Calculations on Ca4Au5Si3 [Cm] with r2SCAN meta-GGA yield a heat of formation of -0.76 eV atom⁻¹. With r2SCAN meta-GGA, we obtain for rhombohedral Al₄Pt₂Rh [R3̄m] an unscreened Drude ħω_p of 4.85 eV, a smallest principal Drude plasma energy ħω_p of 3.58 eV, a first (lowest) plasmon energy of 20.37 eV, a −ε1/ε2 at 633 nm of 0.05, a solar energy absorption of an opaque layer of 44 % and a luminous transmittance T_lum for a 10 nm thin film of 25 %. Calculations on orthorhombic PdMg₂Ba [Cmcm] with r2SCAN meta-GGA yield a heat of formation of -0.43 eV atom⁻¹. Calculations on hexagonal Al₂MnHf₆ [P6̄2m] with r2SCAN meta-GGA yield a DOS at the Fermi level (SOC included) of 0.89 per eV per atom and a binding energy per atom relative to free atoms (SOC included) of 5.40 eV atom⁻¹. With r2SCAN meta-GGA, we obtain for tetragonal In₃AgBa₄ [P4/mmm] a DOS(EF) of 0.71 per eV per atom. Calculations on orthorhombic CuLi₂Cl₃ [Imm2] with r²SCAN shifted to the HSE06 gap yield a threshold energy for direct absorption of 1 per micrometer of 4.39 eV, a theoretical absorption threshold measured from the band-gap energy of 0.23 eV, a threshold energy for direct absorption of 10 per micrometer of 6.17 eV, an optical absorption coefficient for vertical transitions at a wavelength of 589 nm of 0.00 per μm and a maximum theoretical PV efficiency for a 0.5-micrometer-thick absorber (direct absorption only) of 0.0 %. Calculations on PdHf3S6 [R-3] with r2SCAN meta-GGA yield a DOS(EF) of 0.094 per eV per atom. Calculations on orthorhombic Ga₅Au₃La₂ [Ibam] with r2SCAN meta-GGA yield an interband imaginary permittivity ε″ at 0.5 eV of 71, an interband imaginary permittivity ε″ at 0.75 eV of 41, an interband imaginary permittivity ε″ at 1 eV of 31, an interband imaginary permittivity ε″ at 1.25 eV of 22, an interband imaginary permittivity ε″ at 1.5 eV of 18 and an interband imaginary permittivity ε″ at 2 eV of 18.